DFT results

Calculations on the (101) facet of tetragonal diplatinum silicide (9.8 Å slab) with rev-vdW-DF2 yield a specific surface energy of 1.65 J m⁻². Calculations on the (11-20) facet of aluminum gallium nitride AlGaN2 (No. 156) (6.3 Å slab) with PET-MAD-S 1.6 (machine-learned potential) yield a specific surface energy of 2.15 J m⁻². When the (110) surface of ZnTe (F-43m) is measured, the surface energy is 0.56 J/m² ((110) face, fracture energy, fracture experiments). Calculations on the (110) surface of ZnTe (F-43m) (8.5 Å film) with PBE (remark: doubtful: it includes the strain energy of another functional's geometry) yield a specific surface energy of 0.27 J m⁻². With PET-OMAD-S (machine-learned potential), we obtain for the (100) surface of In4AlP2As3 (C2) (4.7 Å film) a specific surface energy of 0.91 J m⁻². Calculations on the (11-20) facet of Ti2CN (No. 166) (6.0 Å slab) with LDA yield a specific surface energy of 3.73 J m⁻². Calculations on the (100) facet of Ti2Mo2CN3 (No. 44) (5.7 Å slab) with r²SCAN (remark: doubtful: it includes the strain energy of another functional's geometry) yield a specific surface energy of 2.54 J m⁻². With PBE, we obtain for the (110) facet of rocksalt zirconium nitride (No. 225) (9.6 Å slab) (remark: doubtful: it includes the strain energy of another functional's geometry) a specific surface energy of 2.52 J m⁻². With MACE-MPA-0 (machine-learned potential), we obtain for the (11-20) facet of w-boron nitride (7.7 Å slab) a specific surface energy of 2.81 J m⁻². Experiment gives W (Im-3m) a mean surface energy of 2.9 J/m² (crystal-vapour). Calculations on the (110) facet of W (tungsten) (8.9 Å slab) with PBE (remark: doubtful: it includes the strain energy of another functional's geometry) yield a specific surface energy of 3.20 J m⁻². Calculations on the (110) facet of intermetallic CoMn (No. 221) (6.0 Å slab) with PBEsol yield a specific surface energy of 2.77 J m⁻². Calculations on the (100) facet of strontium iron palladium germanide SrFePdGe2 (No. 119) (8.5 Å slab) with MACE-MPA-0 (machine-learned potential) yield a specific surface energy of 1.02 J m⁻². Experiment gives Ag (Fm-3m) a mean surface energy of 1.14 J/m². Calculations on the (110) facet of Ag (silver) (4.2 Å slab) with EAM (force field) yield a specific surface energy of 0.76 J m⁻². With vdW-DF-C09, we obtain for the (001) facet of intermetallic LaGa2 (No. 74) (4.2 Å slab) a specific surface energy of 1.42 J m⁻². Calculations on the (100) facet of iron nickel silicide FeNiSi2 (No. 4) (13.4 Å slab) with PET-OMat-S (machine-learned potential) yield a specific surface energy of 1.56 J m⁻². With r²SCAN+D3(BJ), we obtain for the (10-10) facet of CsCaBr3 (cesium calcium bromide) (No. 194) (20.0 Å slab) (remark: doubtful: it includes the strain energy of another functional's geometry) a specific surface energy of 0.14 J m⁻². Calculations on the (10-10) facet of InN (indium nitride) (6.2 Å slab) with PET-OMat-S (machine-learned potential) yield a specific surface energy of 1.11 J m⁻².